monteponite (CdO), neutral point defect v(O), 32-site supercell, μ_Cd at the Cd-rich limit
functional: LDA
remark: doubtful
defect formation energy: 0.7 eV